DFT results

At the RPBE//r2SCAN+rVV10 level, the etch step (*C)3CH + HF(g) → (*C)2CHF + *CH (HF breaking the C-C back bond) on 1 ML H on diamond(111), i.e. one H atom per top-layer C atom (0.88 nm² cell) (remark: not checked against measurements) shows a pre-reaction adsorption energy (negative = favorable) of 0.03 eV and an E(product) − E(separated reactants) of 5.56 eV.

At the RPBE//r2SCAN+rVV10 level, the reaction Si2H6(g) → SiH3* + SiH3* (dissociative adsorption; SiH3 goes to the Ga atom and SiH3 to the As atom) at two bonded surface atoms (bare Ga and bare As) on unpassivated clean GaAs(110) surface (1.35 nm² cell) (remark: not checked against measurements) shows an adsorption energy prior to reaction, negative for binding of 0.18 eV and an energy of the product relative to the separated reactants of -0.06 eV.

According to RPBE//r2SCAN+rVV10, the reaction Ge-H* + SiH(NMe2)3 → Ge-SiH(NMe2)2* + HNMe2 (ligand exchange on a hydrogen-ended surface) on Ge(100)-(2×1):H, one H per surface dimer atom (1.28 nm² cell) (remark: not checked against measurements) has an adsorption energy prior to reaction, negative for binding of 0.44 eV, an overall reaction energy, from separated reactants to separated products of 0.52 eV and an energy of reaction from isolated reactants to adsorbed products, before any product desorbs of 1.21 eV.

According to r2SCAN+rVV10, the reaction Mg(C5H5)2(g) → MgC5H5* + C5H5* (dissociative adsorption; MgC5H5 goes to the N atom and C5H5 to the Al atom) at two top atoms that face each other across a trough (bare Al and bare N) on clean AlN(11-20) (1.07 nm² cell) (remark: not checked against measurements; crowded by its periodic images) has an adsorption energy prior to reaction, negative for binding of -1.98 eV.

According to r2SCAN+rVV10, the reaction O-H* + Co(acac)2 → O-Co(acac)* + Hacac (first ligand exchange) on α-cristobalite SiO₂(101) with 4.9 Q3 silanols (single Si-OH) per nm² (1.63 nm² cell) (remark: not checked against measurements; a structure isn't fully relaxed) has an adsorption energy prior to reaction, negative for binding of -1.34 eV, an overall reaction energy, from separated reactants to separated products of 0.25 eV, a reaction energy for the lowest-energy site found, between separated reactants and separated products of -0.05 eV and an energy of reaction from isolated reactants to adsorbed products, before any product desorbs of -0.92 eV.

According to rev-vdW-DF2//r2SCAN+rVV10, the reaction Ti(NMe2)4 → Ti(NMe2)3* + NMe2* (dissociative adsorption) on bare Nb(110) surface (1.23 nm² cell) (remark: not checked against measurements; its electronic state is in doubt) has an adsorption energy prior to reaction, negative for binding of -2.56 eV and an energy of the product relative to the separated reactants of -2.15 eV.

According to r2SCAN+rVV10, the reaction RuCp2 → Ru(C5H5)* + C5H5* (dissociative adsorption) on bare Rh(111) surface (0.99 nm² cell) (remark: not checked against measurements; r2SCAN+rVV10's magnetism here may be an artefact) has an adsorption energy prior to reaction, negative for binding of -1.25 eV.

At the r2SCAN+rVV10 level, the ligand transfer F* + HBr → Br* + HF, which hands Br to a top La atom (originally bonded to 9 F) on LaF3(0001) (1.33 nm² cell) (remark: not checked against measurements) shows a pre-reaction adsorption energy, negative for a bound state of -0.52 eV, a net reaction energy including product desorption, relative to the separated reactants of -0.23 eV, an energy of reaction from the isolated reactants to the adsorbed products, without desorption of -0.80 eV and a product desorption energy of 0.57 eV.

At the r2SCAN+rVV10 level, the reaction In(CH3)3(g) + H* → In(CH3)2* + CH4(g) (exchange with a surface group; the molecule's C atom bonds to the surface group's H atom, and the rest of the molecule stays on the surface) at a surface N atom on H-terminated InN(0001̄) (H on three top atoms in four, 1.30 nm² cell) (remark: not checked against measurements) shows an adsorption energy prior to reaction, negative for binding of -1.84 eV, an overall reaction energy, from separated reactants to separated products of -1.24 eV and an energy of reaction from isolated reactants to adsorbed products, before any product desorbs of -0.97 eV.

At the rev-vdW-DF2//r2SCAN+rVV10 level, the etch step (*N)2SiF2 + HF(g) → (*N)SiF3 + *NH (HF breaking the Si-N back bond; once the site has reacted with 1 HF) on amorphous Si₃N₄ with NH₂ and NH surface densities of 4.3 and 4.3 nm⁻² (at the Si that starts bonded to F at 1.59, F at 1.61, N at 1.73 and N at 1.75 Å, whose 1.73 Å bond breaks, 1.16 nm² cell) (remark: not checked against measurements; a proton is already shared or passed in the adsorbed state; one patch of a glass that a learned potential made; one site of one small amorphous model; the surface is metastable, as it has a lower form) shows a pre-reaction adsorption energy (negative = favorable) of -0.72 eV.

According to RPBE//r2SCAN+rVV10, the ligand transfer F* + CH3COOH → CH3COO* + HF, which hands CH3COO to a top Hf atom (originally bonded to 6 F) on (100)-oriented HfF₄ surface (1.52 nm² cell) (remark: not checked against measurements) has a pre-reaction adsorption energy, negative for a bound state of -0.67 eV, an energy of reaction from the isolated reactants to the adsorbed products, without desorption of 0.32 eV and an energy of the separated products relative to the separated reactants, in the most stable surface configuration found of 0.11 eV.

According to RPBE//r2SCAN+rVV10, the ligand transfer O* + COCl2 → O-COCl* + Cl*, which hands Cl to a top Zr atom (originally bonded to 6 O) on unmodified (1̄11) face of monoclinic-phase ZrO₂ (1.33 nm² cell) (remark: not checked against measurements) has a pre-reaction adsorption energy, negative for a bound state of 0.19 eV and an E(product) − E(separated reactants) of -1.42 eV.

At the rev-vdW-DF2//r2SCAN+rVV10 level, the reaction O-H* + Hf(NEtMe)4 → O-Hf(NEtMe)3* + HNEtMe (first ligand exchange) on chlorinated α-Al₂O₃(0001) with terminal Cl at 5.1 nm⁻² and bridging OH at 5.1 nm⁻² (1.37 nm² cell) (remark: not checked against measurements) shows an adsorption energy prior to reaction, negative for binding of -0.51 eV and a reaction energy for the lowest-energy site found, between separated reactants and separated products of -0.84 eV.

According to HSE06-D3(BJ)//r2SCAN+rVV10, the reaction SiH3Cl(g) → SiH2Cl* + H* (dissociative adsorption) at facing atoms of two dimer rows (bare Si and bare Si) on (2×1) reconstruction of clean Si(001) (2.36 nm² cell) (remark: not checked against measurements) has an adsorption energy prior to reaction (negative values indicate binding) of -0.67 eV.

According to HSE06-D3(BJ)//r2SCAN+rVV10, the ligand transfer Cl* + H(Me2amd) → Me2amd* + HCl (Me2amd = N,N'-dimethylacetamidinate), which hands Me2amd to a top La atom (originally bonded to 8 Cl) on (101̄0)-oriented LaCl₃ surface (1.96 nm² cell) (remark: not checked against measurements) has a pre-reaction adsorption energy, negative for a bound state of -1.51 eV, a net reaction energy including product desorption, relative to the separated reactants of 0.52 eV, an energy of reaction from the isolated reactants to the adsorbed products, without desorption of 0.28 eV and a product desorption energy of 0.24 eV.

At the r2SCAN+rVV10 level, the ligand transfer F* + Ga(CH3)3 → CH3* + GaF(CH3)2, which hands CH3 to a top Zr atom (originally bonded to 6 F) on ZrF₄(1̄11) in the β phase (1.80 nm² cell) (remark: not checked against measurements) shows a pre-reaction adsorption energy, negative for a bound state of -0.62 eV, a net reaction energy including product desorption, relative to the separated reactants of 1.09 eV, an energy of reaction from the isolated reactants to the adsorbed products, without desorption of -0.64 eV and a product desorption energy of 1.74 eV.

At the RPBE//r2SCAN+rVV10 level, the etch step (*Si)3CH + H2O(g) → (*Si)2CH2 + *Si(OH) (H2O breaking the C-Si back bond) on 4H-SiC(000-1), with one H on each top C atom (0.98 nm² cell) (remark: not checked against measurements; on the hexagonally stacked one of this polytype's two terraces) shows a pre-reaction adsorption energy (negative = favorable) of 0.06 eV.

According to rev-vdW-DF2//r2SCAN+rVV10, the ligand transfer F* + Sn(acac)2 → acac* + SnF(acac), which hands acac to a top Sr atom (originally bonded to 7 F) on SrF2(111) (1.29 nm² cell) (remark: not checked against measurements) has a pre-reaction adsorption energy, negative for a bound state of -0.95 eV and a net reaction energy including product desorption, relative to the separated reactants of 0.28 eV.

According to RPBE//r2SCAN+rVV10, the reaction AlMe3 → AlMe2* + Me* (dissociative adsorption) on (2×1)-O/W(110) with 1/2 ML of O at 3-fold sites (1.13 nm² cell) (remark: not checked against measurements; a more strongly bound state lies off this path) has an adsorption energy prior to reaction, negative for binding of 0.18 eV.

At the HSE06-D3(BJ)//r2SCAN+rVV10 level, the reaction N-H* + GaCl3 → N-GaCl2* + HCl (first ligand exchange) on GaN(101̄0) with NH₂ and H coadsorbed on all surface Ga and N sites, respectively (one per site) (0.99 nm² cell) (remark: not checked against measurements) shows an adsorption energy prior to reaction (negative values indicate binding) of -2.54 eV, an energy of the separated products relative to the separated reactants of -1.13 eV, a net energy change from isolated reactants to isolated products at the most favorable site examined of -1.51 eV, an E(adsorbed products before desorption) − E(separated reactants) of -2.81 eV and a desorption energy of the gas-phase product of 1.68 eV.

At the HSE06-D3(BJ)//r2SCAN+rVV10 level, the reaction O-GaCl2* + H2O → O-GaCl(OH)* + HCl (co-reactant's ligand exchange; following O-H* + GaCl3 → O-GaCl2* + HCl; the grafted Ga is bonded to one O and one OH of the surface) on hydroxylated rutile SnO2(110), with 4.7 terminal OH and 4.7 bridging OH per nm² (1.29 nm² cell) (remark: not checked against measurements; sensitive to the slab's thickness) shows an adsorption energy prior to reaction, negative for binding of -0.78 eV, an overall reaction energy, from separated reactants to separated products of 0.45 eV, a reaction energy for the lowest-energy site found, between separated reactants and separated products of 0.33 eV, an energy of reaction from isolated reactants to adsorbed products, before any product desorbs of 0.20 eV and a desorption energy of the gaseous product of 0.25 eV.

At the rev-vdW-DF2//r2SCAN+rVV10 level, the etch step *InF + HF(g) → *InF-F + H (on 1 P), where F is shared with In (HF splitting its H-F bond; once the site has reacted with 1 HF) on InP(110) at zero adsorbate coverage (1.47 nm² cell) (remark: not checked against measurements) shows a pre-reaction adsorption energy, negative for a bound state of -1.06 eV and an E(product) − E(separated reactants) of -0.67 eV.

At the r2SCAN+rVV10 level, the etch step *TiCl2 + HCl(g) → *TiCl2-Cl + H (on 1 O), where Cl is shared with Ti (HCl splitting its H-Cl bond) on chlorinated rutile TiO₂(110) (2.6 terminal Cl/nm², 2.6 bridging Cl/nm²) (at a site where one Ti atom starts bonded to O at 1.83, O at 1.84, O at 1.96, O at 2.01, Cl at 2.47, Cl at 2.50 Å, 1.15 nm² cell) (remark: not checked against measurements; includes the strain of a crowded layer; sensitive to the slab's thickness) shows a pre-reaction adsorption energy, negative for a bound state of -0.68 eV.

At the r2SCAN+rVV10 level, the reaction O-H* + SiH2Cl2 → O-SiH2Cl* + HCl (first ligand exchange) on wurtzite-phase ZnO(101̄0) carrying 3.0 terminal OH/nm², 3.0 bridging OH/nm² and 3.0 H₂O/nm² (1.34 nm² cell) (remark: not checked against measurements) shows an adsorption energy prior to reaction, negative for binding of -1.10 eV, an overall reaction energy, from separated reactants to separated products of -0.41 eV, a reaction energy for the lowest-energy site found, between separated reactants and separated products of -0.47 eV, an energy of reaction from isolated reactants to adsorbed products, before any product desorbs of -0.70 eV and a desorption energy of the gaseous product of 0.29 eV.

At the ωB97M-V//r2SCAN+rVV10 level, the reaction O-ZnMe* + H2O → O-Zn(OH)* + CH4 (co-reactant's ligand exchange; following O-H* + ZnMe2 → O-ZnMe* + CH4; the grafted Zn is bonded to one O and two OH of the surface) on OH-terminated β-Ga₂O₃(010) with 5.8 terminal OH/nm² plus 5.8 bridging OH/nm² (1.37 nm² cell) (remark: not checked against measurements) shows an adsorption energy prior to reaction, negative for binding of -0.77 eV, an overall reaction energy, from separated reactants to separated products of 0.08 eV, a reaction energy for the lowest-energy site found, between separated reactants and separated products of -1.10 eV, an energy of reaction from isolated reactants to adsorbed products, before any product desorbs of -0.22 eV and a desorption energy of the gaseous product of 0.30 eV.

At the HSE06-D3(BJ)//r2SCAN+rVV10 level, the ligand transfer F* + AlCl(CH3)2 → Cl* + AlF(CH3)2, which hands Cl to the added Al atom (originally bonded to 5 F; already with 2 Cl in place of as many F) on α-AlF₃ (011̄2) surface with one additional AlF₃ unit on it (1.92 nm² cell) (remark: not checked against measurements) shows a pre-reaction adsorption energy, negative for a bound state of -2.24 eV and a net reaction energy including product desorption, relative to the separated reactants of 0.20 eV.

At the ωB97M-V//r2SCAN+rVV10 level, the ligand transfer Cl* + Ga(CH3)3 → CH3* + GaCl(CH3)2, which hands CH3 to a top Cu atom (originally bonded to 3 Cl) on (110)-oriented CuCl surface (1.60 nm² cell) (remark: not checked against measurements; the whole slab distorted, so it may not be the real surface) shows a pre-reaction adsorption energy, negative for a bound state of -0.61 eV and an energy of the separated products relative to the separated reactants, in the most stable surface configuration found of 0.21 eV.

According to r2SCAN+rVV10, the etch step (*Si)2(*SiF)GeF + HF(g) → (*Si)2GeF2 + *SiHF (HF breaking the Ge-Si dimer bond) on Si₀.₅Ge₀.₅(100) (2×1) reconstruction with one F on each atom of the dimers (at a site where one Ge atom starts bonded to F at 1.74, Si at 2.40, Si at 2.41, Si at 2.46 Å, 1.22 nm² cell) (remark: not checked against measurements; one random arrangement of the alloy) has a pre-reaction adsorption energy, negative for a bound state of -0.58 eV.

According to r2SCAN+rVV10, the etch step NF3(g) → F (on 1 Ga) + NF2 (on 1 Sb) (NF3 breaking its N-F bond) on bare GaSb(110) (1.58 nm² cell) (remark: not checked against measurements) has a pre-reaction adsorption energy (negative = favorable) of -0.19 eV and an E(product) − E(separated reactants) of -2.13 eV.

According to rev-vdW-DF2//r2SCAN+rVV10, the etch step *TiF3 + HF(g) → *TiF3-F + H (on 1 O), where F is shared with Ti, Sr and Sr (HF splitting its H-F bond; once the site has reacted with 3 HF) on bare (001) face of tetragonal-phase SrTiO₃, terminated by a TiO₂ plane (1.21 nm² cell) (remark: not checked against measurements) has a pre-reaction adsorption energy, negative for a bound state of -0.87 eV.

According to RPBE//r2SCAN+rVV10, the reaction BCl3 → BCl2* + Cl* (dissociative adsorption) on bare TiN(100) (1.16 nm² cell) (remark: not checked against measurements; its electronic state is in doubt) has an adsorption energy prior to reaction, negative for binding of -0.89 eV.

According to rev-vdW-DF2//r2SCAN+rVV10, the etch step CHF3(g) → CHF2 (on 2 Zr) + F (on 1 Zr) (CHF3 breaking its C-F bond) on ZrN(100) at zero adsorbate coverage (1.36 nm² cell) (remark: not checked against measurements; its electronic state is in doubt) has a pre-reaction adsorption energy, negative for a bound state of -0.34 eV and an E(product) − E(separated reactants) of -2.93 eV.